First-principles data

Calculations on the elementary step HCOOH* + * → COOH* + H* on Ru(10$\bar{1}$5) with optB88-vdW//rev-vdW-DF2 (remark: not checked against measurements) yield a Δ$_r$E for separately adsorbed species of -0.53 eV.